Calculated properties

tetragonal PtRb2Cl4 (P4/mmm, No. 123) by DFT-PBEsol (remark: doubtful) -> lattice constant a 7.153 Å